A niobium-for-hafnium substitution in monoclinic hafnium(IV) oxide (P2<sub>1</sub>/c, No. 14) (spin magnetic moments of 0 and 1 μB in charge states +1 and 0, respectively) was studied in HISS + one-dimensional multiphonon theory with HSE06 coupling (remark: other routes probably dominate; such values missed their lab check badly, and real capture can be far faster), where its electron-capture cross section of the +1 charge state at 300 K, direct multiphonon process equals 1.6e-17 cm².